compound	space group	method	result
Rb3Li2NpCl9	P-3m1	r2SCAN+rVV10	volume 27.1 Å^3/atom
SrCa$_2$Al$_6$	No. 191	DFT (r2SCAN)	electric field gradient V$_{zz}$ at Sr 1.10 ×10²¹ V/m²; EFG asymmetry (Sr) 0.00; absolute value of the nuclear quadrupole coupling constant of strontium 8.14 MHz; Sr NQR frequency ν$_{NQR}$ (highest line) 1.36 MHz; electric field gradient V$_{zz}$ at Ca 0.31 ×10²¹ V/m²; EFG asymmetry (Ca) 0.00
MgPd6Ag5	Cmmm	DFT (r2SCAN)	density of states at the Fermi energy 0.37 per eV per atom
Sc2Zr4Ga3N3	C2/c	hybrid DFT (HSE06)	calculated bandgap 0.00 eV
Cu2NiTi3S8	R-3m	DFT (r2SCAN)	rigidity modulus 38.5 GPa; elastic modulus 102 GPa; lateral contraction ratio ν 0.32; crystal density 3.96 g/cm³; incompressibility K 96.7 GPa; universal anisotropy 0.36
La$_4$AgCu$_6$S$_{10}$	No. 2	DFT (r2SCAN)	maximum ρλ over the transport axes 89.1 ×10⁻¹⁶ Ω m²
LiPd$_3$Al	No. 63	DFT (r2SCAN)	hyperbolic bandwidth 0.00 eV; average interband contribution to Im(ε) in the 800–2500 nm range 26
CuSc$_2$B$_4$O$_{10}$	No. 14	DFT (r2SCAN)	m*$_{DOS}$ (electrons) 26 m₀; effective DOS N$_c$ (T = 300 K) 3.3e+21 cm⁻³; energy of the next same-spin conduction band above the lowest conduction band 2.21 eV; hole DOS effective mass 23 m₀; VB effective density of states at 300 K 2.8e+21 cm⁻³; separation of the two highest valence bands in the VBM spin channel 0.32 eV
LiSr$_2$ReN$_4$	No. 11	DFT (r2SCAN)	band gap pressure coefficient 1.5 meV/GPa; calculated dE_g/d ln V -0.12 eV; calculated rate of change of the minimum vertical gap with the natural logarithm of volume -0.44 eV; incompressibility K 81.8 GPa
Ca$_3$Rh$_3$Zn	No. 63	DFT (r2SCAN)	elastic modulus c$_{44}$ 34.3 GPa; elastic modulus c$_{55}$ 34.8 GPa; elastic modulus c$_{66}$ 33.0 GPa
Ti$_5$Ru$_4$Pd	No. 123	DFT (r2SCAN)	B$_0$ 214 GPa
C$_{12}$H$_{10}$Li$_2$N$_4$O$_{10}$	No. 11	r2SCAN+rVV10	hole DOS effective mass 11 m₀; VB effective density of states at 300 K 9e+20 cm⁻³; energy separation between the two highest valence bands 0.00 eV